[DFT (r2SCAN)] zinc blende GaP (F-43m), erbium atom occupying a gallium lattice site (Er(Ga)): distance from the Er atom to its nearest neighbour, P (charge 0) = 2.58 Å, displacement of the Er atom from the lattice site (charge 0) = 0.22 Å